Calculated properties

Crystal & Space group & Case & Theory & Remark & Hole eff. mass (directional harmonic avg.) [m_0] \\
\hline
K$_{2}$TlPO$_{4}$ & Imm2 & biaxially strained by +0.75% in the (001) plane & r2SCAN & doubtful & 1.400 \\